[r2SCAN+rVV10] C8H12MnN10O2 (Cc), (010) surface, ending in H over H, H, H, 2 C, NH, N (out of ON2), C, C, H, N, ON (out of ON2), N, Mn and H, from the bulk band edges: ionization potential (IP) = 4.19 eV
[r2SCAN with HSE06 band edges] SrSc2S4 (Pnma), Sm on Sr's site (remark: 4f levels left out): E(0/+1) - E_VBM = 2.30 eV, E_CBM - E(0/+1) = 0.03 eV
[r2SCAN+U] Na3CoO3 (P-1), (001) surface plane, Na-terminated, with O beneath: computed surface gap = 2.04 eV
[r2SCAN with HSE06 band edges] NaYRuH6 (F-43m), sodium self-interstitial: E(0/+1) - E_VBM = 3.88 eV, E_CBM - E(0/+1) = 0.06 eV
[r2SCAN+U] FeSbO4 (Cmmm), (111) surface, ending in 2 O over FeSb, from the bulk band edges: conduction band minimum below the vacuum level = 5.32 eV
[DFT-r2SCAN] HoNiO3 (Pnma), (121) surface plane, O-terminated, with 4 O and Ho beneath: surface formation energy = 1.84 J m-2
[r2SCAN with HSE06 band edges] CuZn2InSe4 (I-42m), In vacancy: E(-3/-2) - E_VBM = 1.37 eV, E_CBM - E(-3/-2) = 0.06 eV
[DFT-r2SCAN] UIn3 (Pm-3m), (110) surface plane, terminated by a half-occupied layer of In, with UIn beneath: surface formation energy = 1.15 J m-2